Simulation summary

Formula  Space group  Method  Remark  Formation energy [eV per atom]
Mg4InSn  #123  HSE06  doubtful: it includes the strain energy of another functional's geometry  -0.1
MgLa2ZrO6  R3  r2SCAN  doubtful  -3.6
Rh6Al2B  #225  r2SCAN  -  -0.6
ordered Rb0.5Li0.5Br  #166  r2SCAN+SOC  -  -1.9
Cu2SiSe3  Imm2  HSE06  doubtful: it includes the strain energy of another functional's geometry  -0.4
ZrHfNiSi3  #38  PET-OMat-S (machine-learned potential)  -  -0.5
SrAu2GaSn  #44  PET-MAD-S 1.6 (machine-learned potential)  -  -0.6
SnTeSe4  #12  r2SCAN+D3(BJ)  -  -0.2
PbGe3  R3m  PBEsol  -  0.2
LuNi2Si2  I4/mmm  PET-OMat-S (machine-learned potential)  -  -0.8
TiPt4Al  #65  RPA@r2SCAN  -  -0.8
MnRhTe  #216  MACE-MPA-0 (machine-learned potential)  -  -0.3
In3B2NAs4  R3m  r2SCAN  -  0.1
Al3Ga2NPAs3  #8  PBEsol  -  -0.4
Mg4P2O  #139  r2SCAN  -  -1.3
Cs2CdSe2  #72  PBEsol  -  -1.0
Ba3HfSn2O9  #164  r2SCAN  -  -2.9
ordered BaTeSe0.5S1.5  #42  r2SCAN  -  -1.2
HgPb3S3Se  #47  r2SCAN+rVV10  doubtful: it includes the strain energy of another functional's geometry  -0.5
Sn4ZrS4Se6  #156  rVV10  -  -0.6
NbV3Pd8  #12  PBEsol  -  -0.3
GaAlNSb  #9  LDA  -  -0.4
ordered CdS0.2Se0.8  #160  r2SCAN+D3(BJ)-ATM+SOC  -  -0.8
BaRhAu2  #166  HSE06  -  -0.4